With HSE06 on r2SCAN+rVV10 geometries, we obtain for wurtzite GaN with P on 4.17% of the anion sites (stress-free, Ga48P2N46 cell, lowest unconstrained path found for polarization reversal in 48 formula units) a calculated band gap (at the transition state) of 2.50 eV.

With DFT (LDA), we obtain for polar orthorhombic (Pca21) ZrO2 with Ga on 3.12% of the cation sites and V on 3.12% of the cation sites (stress-free, one quasi-random Zr30GaVO64 cell, lowest unconstrained path found for polarization reversal in 32 formula units) (remark: not checked against measurements) a ferroelectric switching barrier of 8.8 meV per formula unit.

With DFT-r2SCAN, we obtain for diffusion of the pair of substitutional Mg and a vacancy on Al sites along the (211) twin boundary in θ-CuAl2 (remark: not checked against measurements; a lower path may exist) a ΔEm ([01-1]) of 1.16 eV, a migration energy barrier for the in-plane direction perpendicular to [01-1] of 1.16 eV, a migration barrier along the easiest direction, referenced to bulk of 0.14 eV and a migration barrier in the easiest direction minus the bulk's, plus the segregation energy of -0.33 eV.

Calculations on an N atom (in H3N2; bonded to 2 H and N, and to Ni of the surface) of the adsorbed product of the step N2H4 → NHNH2* + H* (N2H4 dissociates at a bond to H) on clean (111) surface of nickel (1.20 nm⁻² coverage) with RPBE ΔSCF on r2SCAN+rVV10 geometries (remark: not checked against measurements; the product may have lower forms) yield a vacuum-referenced N 1s binding-energy shift (work function of the adsorbate-free surface added) vs. gas-phase N2H4 (N bonded to 2 H and N) of -0.70 eV.

With B3LYP-D4/C-PCM with 12 explicit outer waters, we obtain for [Mn(C2H3O2)(H2O)5]²⁺(aq) (octahedral, quintet, ligand bound by 1 carboxyl O; ligand, in any protonation state: acetate) a mean manganese–carboxyl oxygen bond length of 1.904 Å, a mean Mn–O(H2O) bond length of 2.067 Å, a hydrogen-bond number NHB (donor: solute, acceptor: outer waters) of 9 and a number of H-bonds accepted by the solute from the outer waters of 1.

Calculations on the reaction Ru(dmbd)(CO)3* → Ru(CH3C(CH2)C(CH2)CH2)(CO)3* + H* on Ru(10-15) precovered with 5.9 CO per nm² (1.69 nm² cell, dmbd: 2,3-dimethylbutadiene) with rev-vdW-DF2 (remark: this method missed its lab check on clean surfaces' barriers) yield a forward barrier Ea,fwd, referenced to the adsorbed reactant of 0.33 eV.

Calculations on the etch step (*O)2Si(OH)2 + H2O(g) → (*O)Si(OH)3 + *OH (H2O breaking the Si-O back bond, with a neighbouring group of the surface as the proton's relay; once the site has reacted with 1 H2O) on α-quartz SiO2(10-10) with 7.6 vicinal silanols per nm² (1.31 nm² cell) with r2SCAN+rVV10 yield a highest occupied orbital energy of the initial slab on the absolute vacuum scale of -8.52 eV, a lowest unoccupied level of the slab relative to the vacuum level before reaction of -2.19 eV and a μ⊥(TS) − μ⊥(initial surface) per cell, positive toward the vacuum of 0.23 e Å.

With PBE0-D3(BJ)//ωB97X-D3(BJ), we obtain for the gas-phase ligand metathesis Sb(N(CH3)2)3 + SiH2Cl2 ⟶ Sb(N(CH3)2)2Cl + SiH2ClN(CH3)2 (remark: not checked against measurements) a molar reaction enthalpy ΔrH at T = 298 K of -63.3 kJ/mol.

Calculations on a complex of oxygen-site chlorine and zirconium-site yttrium in monoclinic zirconium dioxide (charge -1, spin 1/2, on the O site with 3 Zr at a mean 2.09 Å, about C1 symmetry, nucleus: Zr with 7 O at 2.06 to 2.29 Å, 3.11 Å from the atom with the most spin) with PBEsol on HSE06 geometries yield a N↑ − N↓ in the atom's Voronoi cell of 0.166 electrons.

Calculations on a complex of lanthanum-site hafnium and an oxygen vacancy in hexagonal lanthana (minimum-energy configuration at every charge state) with DFT-HSE06 (remark: the supercell may bias an open shell's anisotropy; not checked against measurements) yield a biaxial strain coefficient of the formation energy ((001) plane, tensile strain positive) in charge state +2, Fermi energy at the valence-band maximum of 212 meV/%, a strain derivative of the defect formation energy for uniaxial stress along [100] (tensile strain positive), charge state +2, EF at the VBM, minimum over defect orientations of 35 meV/% and a maximum strain derivative of the defect formation energy over orientations, uniaxial tension along [100], charge state +2, Fermi level at the VBM of 38 meV/%.

Calculations on the band of the symmetric Si-H stretch of SiH2 bonded to two O (one mode per cell) at the reacting site after the step O-SiH2(NEt2)* + H2O → O-SiH2(OH)* + HNEt2 (earlier: SiH2(NEt2)2 binds at O-H and loses NEt2 as HNEt2) on OH-terminated amorphous InGaZnO4 (6.9 OH nm⁻²) (cell covering 1.2 square nanometres) with r2SCAN+rVV10 (remark: not checked against measurements; one small patch, and a learned potential made the glass; the product may have lower forms) yield an absolute IR intensity A per cell (E-field perpendicular to the surface) of 2.4 km/mol.

With HSE06 on r2SCAN geometries, we obtain for an O atom (bonded to 2 In and 1 Ga; 3.98 Å from the defect) at an O vacancy holding one H (charge -1; as H on metal; the missing O was bonded to 3 In and 1 Ga; nearest metals Ga at 1.8 Å, In at 2.2 Å, In at 2.4 Å, In at 2.5 Å and Ga at 3.4 Å) in In-Ga-Zn oxide (amorphous, 2:1:2 metal atomic ratio) (remark: such values missed their lab check; a learned potential made the glass; it may ionize in a larger cell; metals trap two of the electrons, and in HSE06 such forms are almost never as stable as charge +1) a ¹⁷O quadrupolar coupling constant C_Q of 6.17 MHz.

With harmonic transition-state theory on r2SCAN+rVV10//rev-vdW-DF2, we obtain for the surface reaction SiH3Cl_ad → SiH3_ad + Cl_ad on Si-terminated WSi2(112) (tetragonal phase) in the presence of 6.4 coadsorbed Br per nm² (1.24 nm² of surface per periodic cell) (remark: the same calculation in rev-vdW-DF2 missed its lab check on clean surfaces' barriers; the layer has a lower arrangement that the search missed; the surface itself rearranges; the layer rearranges into a higher form than its reference, and a lower one may exist) a log10 of the unblocked reaction probability per gas-surface encounter at 300 °C (no blocking by the layer) of -16.8.

Calculations on gaseous GeCl3(NEtMe) (name: trichloro(ethylmethylamino)germane) with binary-encounter-Bethe (BEB) theory on G0W0 levels//ωB97X-D3(BJ) (remark: not checked against measurements) yield an electron impact energy at maximum σ_ion of 71 eV.

With rev-vdW-DF2//r2SCAN+rVV10, we obtain for the reaction Zr* + 4 F* + CH3COOH(g) → ZrF3(CH3COO)(g) + HF(g) at the added Zr atom (originally bonded to 6 F) on β-ZrF4(100) with one extra ZrF4 unit (simulation cell with a 1.54 nm² cross-section parallel to the surface) (remark: r2SCAN+rVV10 missed its lab check on which materials etch) a net reaction energy per atom removed of 1.50 eV.

Calculations on W(NtBu)2(NMe2)2 adsorbed on bare rutile TiO2(110) (molecularly adsorbed at 0.65 per nm²) with RPBE-D3//r2SCAN+rVV10 (remark: not checked against measurements; partly dissociated, with a bond stretched by over 18%; depends on the slab's thickness; at best metastable, as a reacted form is lower in r2SCAN+rVV10) yield a binding energy to the surface (negative if bound) of -1.80 eV.

Calculations on AlH2Cp adsorbed on Al/Ru-terminated RuAl(110) with RPBE//rev-vdW-DF2 (remark: the same calculation in rev-vdW-DF2 missed its lab check; an adsorbate's ring lies on the surface, and has nearly left its metal) yield a formation energy (against AlH2Cp(g)) of -2.73 eV and an E_form (ref. Al(s), CH4(g), H2(g)) of 4.43 eV.

With r2SCAN+rVV10, we obtain for the removal of one surface atom as Si(g) on H-terminated 4H-SiC(000-1) (one H per top C atom) after adsorption of 1.0 O per nm² (simulation cell with a 0.98 nm² cross-section parallel to the surface) (remark: not checked against measurements; a rebuilt layer, which a real surface needn't reach; an upper bound; on the hexagonally stacked one of this polytype's two terraces) a minimum removal energy over the sites sampled, any ligands coming from the surface of 9.09 eV.

With ωB97M-V//r2SCAN+rVV10, we obtain for NH2 on clean GaP(110) (molecularly adsorbed at 0.80 per nm²) (remark: the same calculation in r2SCAN+rVV10 missed its lab check) a binding energy to the surface (negative if bound) of -1.64 eV.

With ωB97X-D3(BJ), we obtain for gaseous Ir(cyclo[C(CHCH3)CHCHCHCH])(CO)2 a net dipole moment of 3.31 D.

With ωB97M-V/C-PCM//B3LYP-D4, we obtain for the aqueous Zr(OH)3-OZr(OH)3 + OH⁻ reaction (Zr–O cleavage, ZrO2 cluster model) (hydrolysis in 1 M etchant with 6 extra explicit solvent waters) (remark: this method missed its lab check; the change with temperature is unreliable; the metal has fewer neighbors than in many solids, so may react far more easily than its film; the metal may hold too few waters; ωB97M-V's barriers on metals are below measured ones; forms with a further bridge, which can be much lower, were left out) a base-10 logarithm of the per-bond Eyring rate in s⁻¹ at 80 °C and an etchant concentration of 1 mol L⁻¹ of 5.1.

Calculations on cleavage along a (100) plane doped with Nb at Mo sites in cubic molybdenum (space group Im-3m) (Nb coverage 2.52 atoms nm⁻² or 1 per 4 primitive 1×1 cells, no net cell charge, cleavage through a 1.58 Å interlayer gap, Nb on the relaxed free surface after separation) with DFT-r2SCAN (remark: may be of another magnetic state; r2SCAN probably overstates the clean faces' magnetism) yield a partial charge on niobium from Bader analysis of 0.43 e, a shortest Nb-Mo interatomic distance of 2.551 Å and a Nb height above the topmost host atom of 0.10 Å.

With ωB97X-D3(BJ), we obtain for the product complex of the gas-phase abstraction Cu(iPr-amd) + O → Cu(CH3CH(CH2)NC(CH3)NCH(CH3)CH3) + OH (triplet; iPr-amd: N,N'-diisopropylacetamidinate) a length of the C–H bond that is cleaved in the reaction of 5.58 Å, a Mayer bond index of the C-H bond that the reaction cleaves of 0.00, an O-H internuclear distance for the bond formed in going from reactants to products of 0.96 Å and a bond order (Mayer) of the O–H bond formed on going from reactants to products of 0.95.

Calculations on a surface O atom (bonded to H and Ta, and to Al of the adsorbate; 0.8 Å below the adsorbate-free surface's top heavy atom; one of 2 alike) beside the adsorbed product of the step O-H* + AlMe2Cl → O-AlMeCl* + CH4 on amorphous Ta2O5 surface at a coverage of 4.7 OH per nm² (0.79 nm⁻² coverage) with r2SCAN+rVV10 (remark: one small patch, and a learned potential made the glass; the surface is metastable, as it has a lower form; the product may have lower forms) yield an O–H bond length of 0.96 Å, an O–Ta bond length of 2.06 Å and a d(O–Al_ads) of 1.93 Å.

Calculations on a W atom (in F5W; bonded to 5 F, and to Al of the surface) of the adsorbed product of the step WF6 → WF5* + F* on clean (111) surface of aluminum (0.91 nm⁻² coverage) with r2SCAN+rVV10 (remark: the product may have lower forms) yield a W-F bond length (min) of 1.88 Å, a longest W–F bond length of 2.06 Å, a W(adsorbate)-Al(surface) bond distance of 2.60 Å and a vertical offset Δz from the highest non-H atom of the pre-adsorption surface of 2.1 Å.

Calculations on a complex of yttrium-site zirconium and an oxygen self-interstitial in cubic yttria (space group Ia-3) (minimum-energy configuration at every charge state) with DFT-HSE06 (remark: not checked against measurements) yield an Ω_rel for q = +1 with EF at the valence-band maximum of 0.6 Å³, a relaxation volume in charge state +1 with the Fermi level at the conduction band minimum of 5.2 Å³, a biaxial strain coefficient of the defect formation energy ((001) plane, tensile positive), lowest value over all orientations, charge state +1, Fermi energy at the valence-band edge of -47 meV/%, a biaxial strain coefficient of the defect formation energy ((001) plane, tensile positive), highest value over all orientations, charge state +1, Fermi energy at the valence-band edge of 29 meV/%, a strain derivative of the defect formation energy for uniaxial stress along [110] (tensile strain positive), charge state +1, EF at the VBM, minimum over defect orientations of -63 meV/% and a maximum strain derivative of the defect formation energy over orientations, uniaxial tension along [110], charge state +1, Fermi level at the VBM of 42 meV/%.

Calculations on oxygen-site sulfur in β-gallium(III) oxide (q = 0, 3-coordinate O site, point group Cs) with DFT-r2SCAN yield a defect bond length d_S-Ga (shortest) of 2.178 Å and a net spin magnetic moment of 0 μ_B.

Calculations on a shorted capacitor of polar (Pca21) Hf0.5Zr0.5O2 (111) between Ir(111) electrodes (6 cation planes thick, ordered alloy, fcc Ir strained to fit the film, abrupt single-domain model, polarization counted from cubic fluorite, polarized from bottom to top, with one O vacancy in the outermost layer at the bottom interface, one per 45 Å², neutral cell, planes counted from the interface that the polarization points away from) with r2SCAN+rVV10 (remark: not checked against measurements) yield a local cation–anion polar displacement normal to the interface at cation plane 1 of 0.10 Å, a local cation–anion polar displacement normal to the interface at cation plane 2 of 0.17 Å, a local cation–anion polar displacement normal to the interface at cation plane 3 of 0.18 Å, a local cation–anion polar displacement normal to the interface at cation plane 4 of 0.18 Å, a local cation–anion polar displacement normal to the interface at cation plane 5 of 0.18 Å and a local cation–anion polar displacement normal to the interface at cation plane 6 of 0.24 Å.

Calculations on cleavage of SiF3-SiH2PH2 at its Si-Si bond by HF2⁻ in water, as a cluster model for phosphorus-doped silicon (3 additional explicit H₂O, etchant at 1 mol L⁻¹, associative reaction path) with ωB97M-V/SMD//B3LYP-D4 (remark: this method missed its lab check) yield a relative electronic energy of the first intermediate (adduct, separated reactants = 0) of -81.5 kJ/mol, a relative electronic energy of TS2 (Si-F forming and H transfer) vs. separated reactants of -62.7 kJ/mol, an E_elec rel. to isolated reactants (2nd intermediate, adduct) of -85.6 kJ/mol, an electronic energy of the third transition state relative to the separated reactants (Si-Si breaks) of -32.1 kJ/mol, an electronic energy of the third intermediate relative to the separated reactants, with the bond broken and a new group on the center of -42.5 kJ/mol and a fourth transition-state electronic energy relative to separated reactants (2×H transfer) of -40.2 kJ/mol.

With DD-PBE0 on HSE06 geometries, we obtain for a complex of hafnium-site titanium and hydrogen in an interstitial position in ferroelectric orthorhombic hafnia (charge 0, spin 1/2, about C1 symmetry, nucleus: Hf with 7 O at 2.03 to 2.23 Å, 3.89 Å from the atom with the most spin) (remark: hardly checked against measurements for such a metal; the electron may be partly the host's own; the isotropic part lacks core polarization) an A_iso(¹⁷⁷Hf) of 4.14 MHz and a ¹⁷⁷Hf dipolar HFC A_dip (A∥ = A_iso + 2A_dip) of 0.31 MHz.

With PBEsol on r2SCAN geometries, we obtain for Be on C's site in Ti3SiC2 (space group P63/mmc) (remark: not checked against measurements) a Be impurity formation energy, referenced to bulk Be and diamond of 3.66 eV.

Calculations on one N2 molecule in a-GeSe (at one cell's bottleneck, in a ring of 8 Ge and 7 Se atoms, centred 2.31 Å from the nearest atom of the undisturbed glass, closest contact N to Ge 2.74 Å) with r2SCAN on r2SCAN+rVV10 geometries (remark: not checked against measurements; a learned potential made the glass; bonds of the glass change; a lower path may be missing) yield an overall permeation barrier along the optimal minimum-energy path (MEP) through the glass, referenced to the isolated gas species of 2.11 eV and a diffusion barrier (highest point on the lowest-barrier path through the glass, relative to the lowest-energy site) of 1.44 eV.